r2SCAN+rVV10 predicts that BaP3 [P21/c] has a density of 3.83 g/cm³, an energy above competing phases of 12 meV/atom and a cohesive energy of 4.05 eV/atom. DFT-r2SCAN predicts that Ru3TbB2 [P6/mmm, no. 191] has a density of 10.24 g/cm³, an energy above competing phases of 3 meV/atom and a states at Fermi level of 0.59 per eV per atom. r2SCANh predicts that In2Au2Sr [Pnma, no. 62] has a density of 9.57 g/cm³ and an energy above competing phases of -18 meV/atom. r2SCAN+rVV10 predicts that MoCa3O6 [P21/c, no. 14] has a density of 4.10 g/cm³, an energy above competing phases of 0 meV/atom and a cohesive energy of 5.95 eV/atom.